Calculated properties

BaNb4O6 [P4/mmm, no. 123] | PBEsol+DMFT | largest long-lived d-shell local moment in the paramagnetic state: 0.144 μ_B | instantaneous d-shell moment (maximum over sites): 1.545 μ_B
VPd9Sn2 [P4/mmm, no. 123] | PBEsol+DMFT | largest long-lived d-shell local moment in the paramagnetic state: 1.678 μ_B | instantaneous d-shell moment (maximum over sites): 2.406 μ_B
spinel GeCu2O4 [I41/amd, no. 141], Se_Cu, 1 in 8 | PBEsol+DMFT (remark: not the ground state) | largest long-lived d-shell local moment in the paramagnetic state: 0.849 μ_B | instantaneous d-shell moment (maximum over sites): 0.939 μ_B
MnPt3O8 [R-3m, no. 166] | PBEsol+DMFT (remark: not the ground state) | largest long-lived d-shell local moment in the paramagnetic state: 3.013 μ_B | instantaneous d-shell moment (maximum over sites): 3.196 μ_B
MnCo3Se4 [P-43m, no. 215], Fe_Mn, 1 in 4 | PBEsol+DMFT | largest long-lived d-shell local moment in the paramagnetic state: 0.967 μ_B | instantaneous d-shell moment (maximum over sites): 2.264 μ_B
Y4Ru2Ag, slab cut parallel to the (0001) plane, about 8 Å thick (on the ordered crystal's own axes), with Er for the outermost Y | PBEsol+DMFT | largest long-lived d-shell local moment in the paramagnetic state: 0.063 μ_B | instantaneous d-shell moment (maximum over sites): 1.456 μ_B | quasiparticle mass enhancement: 1.042
CoGa2Al6 [P-62m, no. 189] | PBEsol+DMFT | largest long-lived d-shell local moment in the paramagnetic state: 0.042 μ_B | instantaneous d-shell moment (maximum over sites): 1.297 μ_B | quasiparticle mass enhancement: 1.052
YCo2Si2 [I4/mmm, no. 139] | PBEsol+DMFT | largest long-lived d-shell local moment in the paramagnetic state: 0.138 μ_B | instantaneous d-shell moment (maximum over sites): 1.375 μ_B | quasiparticle mass enhancement: 1.249
lithium orthoniobate [I-43m, no. 217], Ni_Li, 1 in 12 | PBEsol+DMFT | largest long-lived d-shell local moment in the paramagnetic state: 0.961 μ_B | instantaneous d-shell moment (maximum over sites): 1.030 μ_B
HfCrP [P-62m], (10-10) surface, 17.0 Å film | PBEsol+DMFT | largest long-lived d-shell local moment in the paramagnetic state: 2.359 μ_B | instantaneous d-shell moment (maximum over sites): 2.936 μ_B
beta-magnesium molybdate, P_Mg (site 2 of 2), 1 in 4 | PBEsol+DMFT | largest long-lived d-shell local moment in the paramagnetic state: 0.428 μ_B | instantaneous d-shell moment (maximum over sites): 1.601 μ_B
ZnTiN2 [Pna21], (010) surface, 9.7 Å film | PBEsol+DMFT | largest long-lived d-shell local moment in the paramagnetic state: 0.036 μ_B | instantaneous d-shell moment (maximum over sites): 1.357 μ_B